DFT results

Within r2SCAN meta-GGA, the H–H complex (H_{i}–H_{i}) in zircon-type hafnium silicate (charge state 0) is found to have a Bader charge of Si (mean over 2 atoms 2.8 Å from the defect's centre) of 3.18 e, a Bader charge of O (one atom 3.0 Å from the defect's centre) of -1.49 e and a Bader charge of O (one atom 3.1 Å from the defect's centre) of -1.49 e.
Within r2SCAN on r2SCAN+rVV10 geometries, a surface Si atom (bonded to 4 O; 2.3 Å below the surface's top heavy atom; one of 4 alike) of OCH3-terminated α-cristobalite SiO2(101) (4.9 OCH3/nm²) is found to have a Bader charge of Si (ground state) of 3.23 e and a Bader charge of Si (with the core hole, counting its charge) of 3.49 e.
O on C's site in 4H-SiC (space group P63mc) (4H polytype, charge +2, on the C site with 4 Si at 1.88 to 1.90 Å) was studied in r2SCAN meta-GGA, where its Bader charge of Si (mean over 4 atoms 2.0 Å from the defect's centre) equals 2.75 e and its Bader charge of C (mean over 12 atoms 3.1 Å from the defect's centre) equals -2.73 e.
Within r2SCAN on r2SCAN+rVV10 geometries, a surface Si atom (bonded to 3 Si, and to C of the adsorbate; 1.9 Å below the adsorbate-free surface's top heavy atom) beside reacted AlMe2Cl (split into CH3AlCl2 (with Cl from the slab, with no bond to the surface) and CH3 (on Si)) on 2×1-reconstructed Si(100) slab with both atoms of every dimer singly Cl-terminated (adsorption density 0.85 nm⁻²) (remark: other products may be lower) is found to have a Bader charge of Si (ground state) of 0.91 e and a Bader charge of Si (with the core hole, counting its charge) of -0.65 e.
Within r2SCAN on r2SCAN+rVV10 geometries, a surface Si atom (bonded to 4 N; 0.7 Å below the surface's top heavy atom; one of 12 alike) of bare β-Si3N4(10-10) is found to have a Bader charge of Si (ground state) of 3.07 e, a Bader charge of Si (with the core hole, counting its charge) of 3.04 e and a range of the initial-state Si 2p3/2 shifts over the like atoms (highest less lowest) of 0.24 eV.
Within r2SCAN on r2SCAN+rVV10 geometries, a Si atom (in C6H15O3Si; bonded to 3 O, and to O of the surface) of the adsorbed product of the step O-H* + Si(OEt)4 → O-Si(OEt)3* + EtOH on amorphous InGaZnO4 bearing 6.9 OH groups per square nanometer (adsorption density 0.86 nm⁻²) (remark: one small patch, and a learned potential made the glass; the surface is metastable, as it has a lower form; the product may have lower forms) is found to have a Bader charge of Si (ground state) of 3.19 e, a Bader charge of Si (with the core hole, counting its charge) of 3.42 e and an adsorbate's gain of Bader electrons with the core hole (which overstates the charge transfer) of 0.25.
A surface Si atom (bonded to 4 Ni and Si, and to Cl of the adsorbate; 0.1 Å above the adsorbate-free surface's top heavy atom; one of 2 alike) beside intact adsorbed SnCl4 on clean NiSi(010) (Pnma setting, b the shortest axis) (adsorption density 0.89 nm⁻²) was studied in r2SCAN on r2SCAN+rVV10 geometries (remark: the thin slab distorts; the surface is metastable, as it has a lower form; partly dissociated, with a bond stretched by over 18%; at best metastable, as a reacted form is lower), where its Bader charge of Si (ground state) equals 0.76 e, its Bader charge of Si (with the core hole, counting its charge) equals 0.00 e and its range of the initial-state Si 2p3/2 shifts over the like atoms (highest less lowest) equals 0.05 eV.
Within r2SCAN on r2SCAN+rVV10 geometries, a Si atom (bonded to H, and to 3 Ru of the surface) of intact adsorbed SiH2 on uncovered (0001) face of ruthenium (adsorption density 0.99 nm⁻²) (remark: partly dissociated, with a bond stretched by over 18%; at best metastable, as a reacted form is lower) is found to have a Bader charge of Si (ground state) of 1.34 e, a Bader charge of Si (with the core hole, counting its charge) of 0.30 e and an adsorbate's gain of Bader electrons with the core hole (which overstates the charge transfer) of 1.70.
Within r2SCAN on r2SCAN+rVV10 geometries, a surface Si atom (bonded to 3 Co and 2 Si, and to Co of the adsorbate; level with the adsorbate-free surface's top heavy atom) beside reacted Co2(CO)8 (split into 2 × C4CoO4 (on Co and Si)) on clean Si-Co-Si trilayer-terminated CoSi2(111) (adsorption density 0.91 nm⁻²) (remark: other products may be lower) is found to have a Bader charge of Si (ground state) of 0.56 e and a Bader charge of Si (with the core hole, counting its charge) of -0.39 e.